Computed values

Within HSE, a dangling bond of O3≡Si• type near the Si(110)/SiO₂ interface (4.3 Å into the amorphous SiO2 from interface 2, total charge 0, reaction: Si• + H2 → Si-H + H) (remark: one path at one site in one model; the products have a lower arrangement; this method missed its lab check) is found to have a back-reaction barrier, Eb,rev of 0.07 eV.
Within HSE06-D3(BJ)//r2SCAN+rVV10, the reaction O-Zr(C5H5)(NMe2)2* + H → O-Zr(C5H5)(NMe2)* + HNMe2 (ligand's removal by a hydrogen atom; following O-H* + ZrCp(NMe2)3 → O-Zr(C5H5)(NMe2)2* + HNMe2; the grafted Zr is bonded to one O of the surface) on α-cristobalite SiO2(101) with 4.9 single silanols per nm² (1.63 nm² cell) (remark: not checked against measurements; other bonds change too) is found to have an activation energy of the reverse reaction starting from the adsorbed products of 1.58 eV and an overall energy barrier including desorption (largest rise from any state to a later one) of 1.12 eV.
The reaction CH3* + H* → CH4(g) (recombinative desorption) at the two atoms of the upper terrace's last dimer (Si-CH3 and Ge-H) on otherwise clean Si(001)-2×1 with rebonded SB steps (4.73 nm² cell) was studied in RPBE//r2SCAN+rVV10 (remark: r2SCAN+rVV10 missed its lab check on barriers; a structure isn't fully relaxed; its electronic state is in doubt; the steps were kept buckled, though a level form with spins is lower in some methods), where its activation energy of the reverse reaction starting from the adsorbed products equals 1.21 eV.
Within RPBE//r2SCAN+rVV10, the etch step (*N)2(*NH)Si(NH2) + HBr(g) → (*N)2(*NH)SiBr + NH3(g) (HBr replacing NH2) on β-Si₃N₄(0001) surface with 6.0 NH₂ and 6.0 NH groups per nm² (1.50 nm² supercell) (remark: r2SCAN+rVV10 missed its lab check on barriers; a higher saddle may lie on the way; the saddle covers only a later part of the step; the saddle covers only part of the step) is found to have an Ea,rev (from the adsorbed products) of 1.65 eV.